HISS predicts that interstitial O near the interface of Al2O3 on GaN(0001) (2.2 Å into the GaN from interface 1, the Ga face, (0001), of GaN against Al2O3, bonded to 4 Ga at charge +2, bonded to 3 Ga at charge -2) (remark: one site in one model; includes a wider rearrangement of the stack; the defect moves or rebonds away from this site; its depth differs with its charge; the same calculation in HSE06 missed its lab check) has an effective correlation energy U (negative for negative-U behavior), charge state +1 of 0.86 eV and an effective correlation energy U (negative for negative-U behavior), charge state 0 of 1.60 eV.
HSE06 gives O interstitial defect in amorphous InGaZnO$_{4}$ (site whose relaxed geometry at charge 0 is a peroxide anion, cation neighbors Ga at 1.95 and 2.16 Å for one O, Zn at 1.99 Å and Ga at 2.03 Å for its partner) (remark: a learned potential made the glass; not checked against measurements, and a related check on crystals missed; a single hole may be bound too weakly; one site in one model; includes a lasting rearrangement of the glass) an effective correlation energy U_eff of -1.62 eV.
HSE06 predicts that an O vacancy near the SiO$_{2}$ interface on the polar faces of 4H-SiC (model 3) (4H-SiC(000-1)/a-SiO$_{2}$, C face, interface 2, 5.2 Å into a-SiO$_{2}$, site coordinated by 2 Si) (remark: one site in one model; not converged with the cell's size; this method missed its lab check) has an effective correlation energy U (negative for negative-U behavior), charge state +1 of -0.95 eV.
r2SCAN gives interstitial H near the interface of HfO2 on Si(001) (0.1 Å into the amorphous HfO2 from interface 2, the lower (001) face of Si against HfO2, bonded to 1 O at charge +1, bonded to 1 H at charge -1) (remark: one site in one model; its rebonding leaves an atom further out short of a bond; the defect moves or rebonds away from this site; its depth differs with its charge; the same calculation in HSE06 missed its lab check) an effective correlation energy U (negative for negative-U behavior), charge state 0 of -0.75 eV.
TASK predicts that interstitial H near the interface of SiO2 on relaxed Si0.5Ge0.5(001) (1.0 Å from interface 2 on the a-SiO$_{2}$ side, q = +1: 1 Ge + 1 Si neighbours, q = -1: 1 Si neighbours) (remark: one site in one model; the same calculation in HSE06 missed its lab check) has an effective correlation energy U (negative for negative-U behavior), charge state 0 of 0.13 eV.
HISS predicts that near-interfacial oxygen vacancy in the Al$_{2}$SiO$_{5}$/GaN(0001) system (5.0 Å on the Al$_{2}$SiO$_{5}$ side of interface 1 (Ga-face GaN(0001)/a-Al$_{2}$SiO$_{5}$), 2 Al + 1 Si coordinated site) (remark: one site in one model; not converged with the cell's size; a lower structure may be missing; the same calculation in HSE06 missed its lab check) has an effective correlation energy U (negative for negative-U behavior), charge state +1 of -1.47 eV.
TASK gives H_i near the interfaces of HfO$_{2}$ with a SiO$_{2}$ interlayer on Si(001) (d = 1.4 Å into a-SiO$_{2}$ from interface #1, Si(001) (upper face)/SiO$_{2}$, CN = 2 (to Si) for q = +1, CN = 1 (to Si) for q = -1) (remark: one site in one model; its rebonding leaves an atom further out short of a bond; its depth differs with its charge; the same calculation in HSE06 missed its lab check) an effective correlation energy U (negative for negative-U behavior), charge state 0 of 0.53 eV.
TASK predicts that N_O near the a-Al$_{2}$O$_{3}$/a-InGa$_{3}$Zn$_{2}$O$_{8}$ interface (site with 1 Ga, 2 In and 1 Zn neighbors in amorphous InGa$_{3}$Zn$_{2}$O$_{8}$, 6.3 Å away from interface 1) (remark: one site in one model; includes a wider rearrangement of the stack; a lower state of another sort isn't counted; not converged with the cell's size; an unsure charge correction; the same calculation in HSE06 missed its lab check) has an effective correlation energy U (negative for negative-U behavior), charge state +4 of 0.45 eV.
HISS gives an N vacancy near the interface of HfO2 on GaN(0001) (1.5 Å into the GaN from interface 1, the Ga face, (0001), of GaN against HfO2, at a site bonded to 4 Ga) (remark: one site in one model; the defect moves or rebonds away from this site; includes a wider rearrangement of the stack; not converged with the cell's size; the same calculation in HSE06 missed its lab check) an effective correlation energy U (negative for negative-U behavior), charge state +2 of -0.28 eV.
TASK predicts that O interstitial near the amorphous Al$_{2}$O$_{3}$/amorphous In$_{3}$GaZn$_{2}$O$_{8}$ interface (3.6 Å into the amorphous Al2O3 from interface 1, bonded to 1 Al + 1 In + 1 O at charge +1, bonded to 3 Al at charge -2) (remark: one site in one model; not converged with the cell's size; the same calculation in HSE06 missed its lab check) has an effective correlation energy U (negative for negative-U behavior), charge state -1 of 0.20 eV.
TASK predicts that an O vacancy near the interface of orthorhombic HfO2(100) on amorphous Al2O3 (0.8 Å into the orthorhombic HfO2 from interface 1, at a site bonded to 1 Al + 2 Hf) (remark: one site in one model; the same calculation in HSE06 missed its lab check) has an effective correlation energy U (negative for negative-U behavior), charge state +1 of 0.22 eV, an effective correlation energy U (negative for negative-U behavior), charge state 0 of 0.91 eV and an effective correlation energy U (negative for negative-U behavior), charge state -1 of 0.00 eV.
r2SCAN gives O_i near a-Al$_{2}$O$_{3}$ on β-Ga$_{2}$O$_{3}$(-201) (0.7 Å into the β-Ga2O3 from interface 1, bonded to 1 Al + 1 Ga + 1 O at charge +1, bonded to 3 Al at charge -2) (remark: one site in one model; the defect moves or rebonds away from this site; its depth differs with its charge; the same calculation in HSE06 missed its lab check) an effective correlation energy U (negative for negative-U behavior), charge state 0 of 1.67 eV and an effective correlation energy U (negative for negative-U behavior), charge state -1 of -0.04 eV.
HSE06 predicts that a Ga vacancy near the interface of pseudomorphic Al0.25Ga0.75N on GaN(0001) (6.2 Å into the GaN from interface 1, the Ga face, (0001), of GaN against Al0.25Ga0.75N, at a site bonded to 4 N) (remark: one site in one model; the defect moves or rebonds away from this site; a broken-symmetry spin state; this method missed its lab check) has an effective correlation energy U (negative for negative-U behavior), charge state +2 of 0.08 eV and an effective correlation energy U (negative for negative-U behavior), charge state +1 of -0.25 eV.
r2SCAN gives Nb_Hf near the a-HfO$_{2}$/a-SiO$_{2}$ interface (a-HfO$_{2}$ side, 0.2 Å from interface 2, site with 7 O nearest neighbors) (remark: one site in one model; includes a wider rearrangement of the stack; not converged with the cell's size; the same calculation in HSE06 missed its lab check) an effective correlation energy U (negative for negative-U behavior), charge state -2 of -0.44 eV and an effective correlation energy U (negative for negative-U behavior), charge state -3 of 1.29 eV.
HSE06 gives In on P's site near the interface of Al2O3 on In-terminated InP(001) (7.8 Å into the InP from interface 2, the lower cation-terminated (001) face of InP against Al2O3, at a site bonded to 4 In) (remark: one site in one model; this method missed its lab check) an effective correlation energy U (negative for negative-U behavior), charge state +1 of 0.23 eV, an effective correlation energy U (negative for negative-U behavior), charge state 0 of 0.35 eV and an effective correlation energy U (negative for negative-U behavior), charge state -1 of 0.42 eV.
HISS predicts that amorphous indium zinc oxide (In:Zn = 2:1 in atomic ratio) with interstitial oxygen (at a site where it rests at charge 0 as a peroxide ion, with O bonded to In at 2.16 Å, In at 2.36 Å, In at 2.43 Å, In at 2.57 Å, and O bonded to In at 2.20 Å, In at 2.31 Å) (remark: a learned potential made the glass; not checked against measurements, and a related check on crystals missed; a single hole may be bound too weakly; one site in one model; includes a lasting rearrangement of the glass; a lower form of another sort isn't counted) has an effective correlation energy U_eff of -1.02 eV.